{"compound": "CsNa(ClO₃)₂", "space_group": "No. 15", "method": "r2SCAN", "hole mass (along c) [m_e]": 5.6}
{"compound": "RbNaScCl₅", "space_group": "No. 15", "method": "r2SCAN+rVV10", "hole mass (along b) [m_e]": 3.4, "hole mass (at 10° from a) [m_e]": 4.2, "hole mass (at 10° from the normal to the ab plane) [m_e]": 24}
{"compound": "InS", "space_group": "P-6m2", "method": "r2SCAN+rVV10", "hole mass (in the ab plane) [m_e]": 2.1, "hole mass (along c) [m_e]": 0.16}
{"compound": "TlAg₂CdCl₈", "space_group": "No. 10", "method": "r2SCAN+rVV10", "hole mass (along b) [m_e]": 3.2, "hole mass (at 4° from [101]) [m_e]": 7.4, "hole mass (at 8° from [10−1]) [m_e]": 43}
{"compound": "AgInF₄", "space_group": "No. 65", "method": "r2SCAN", "hole mass (along c) [m_e]": 5.0, "hole mass (along a) [m_e]": 23}
{"compound": "RaGdAgTe3", "space_group": "Cmcm", "method": "r2SCAN+rVV10", "hole mass (along a) [m_e]": 0.27, "hole mass (along c) [m_e]": 0.77, "hole mass (along b) [m_e]": 0.86}
{"compound": "Mo₂OCl₈", "space_group": "No. 12", "method": "r2SCAN+U+rVV10", "hole mass (at 4° from the normal to the ab plane) [m_e]": 2.1, "hole mass (along b) [m_e]": 2.7, "hole mass (at 4° from a) [m_e]": 5.5}
{"compound": "CaVO(AsO₄)", "space_group": "No. 4", "method": "r2SCAN", "hole mass (along a) [m_e]": 0.51}